Simulation summary

Compound & Space group & Functional & Remark & Calculated band gap [eV] \\
\hline
Ge1 Ni1 Pd1 Zr1 & F-43m, cubic & HSEsol & - & 0.00 \\
Ca1 O8 Tc2 & P-3m1, trigonal & HSE06+D3 & doubtful: it relaxed to a cell whose proportions differ from the given one's by over 8% & 4.92 \\
Ca3 Cd2 P4 & C2/m, monoclinic & rVV10 & - & 0.00 \\
Ca2 Ni1 Pt3 & R-3m, rhombohedral & HISS & - & 0.00 \\